Compound  System  Functional  Remark  Result
isolated slab with 6 metal-atom layers built from bulk antipolar Pbca Hf₀.₅Zr₀.₅O₂ in the (100) orientation  indices for lattice parameters 10.0, 5.2 and 5.1 Å, cation planes alternately Hf and Zr, ε_biaxial = +1.5%, pristine surfaces  LDA on r2SCAN+rVV10 geometries  not checked against measurements  surface energy (mean of both faces, relative to the equally strained crystal) 1.95 J/m2; formation energy from unstrained monoclinic (P21/c) bulk 621.1 meV per cation; energy of the corresponding bulk at the same strain with respect to unstrained monoclinic (P21/c) bulk 67.9 meV per cation; absolute vacuum-level difference between the two surfaces 0.00 eV
slab model of the orthorhombic Pca21 HfO₂ (001) surface (free-standing, 6 cation layers)  spontaneous polarization along c, positive termination gains 1 F⁻ and negative termination gains 1 H⁺, both per 26 Å²  one-shot HSE06 on r2SCAN+rVV10 orbitals and geometries  not checked against measurements  surface energy (mean of both faces, relative to the crystal and free HF at 0 K) 1.20 J/m2; excess energy over the bulk monoclinic (P21/c) polymorph and free HF molecules at 0 K 398.5 meV per cation; relative energy of the parent bulk polymorph, referenced to bulk monoclinic P21/c 71.9 meV per cation
free-standing ZrO₂ slab (parent phase: monoclinic P21/c, orientation: (100), cation layers: 8)  uncovered surfaces  HSE06 on r2SCAN+rVV10 geometries  not checked against measurements  surface energy (mean of both faces) 1.62 J/m2; relative energy with the bulk monoclinic (P21/c) phase set to zero 351.1 meV per cation; absolute vacuum-level difference between the two surfaces 0.00 eV